DFT results

* Mg3SnTe4 (space group P2/c), 300 K: r2SCAN+rVV10 median free path (heat carriers) 31 nm, median speed (heat carriers) 2.0 km/s, median lifetime (heat carriers) 14 ps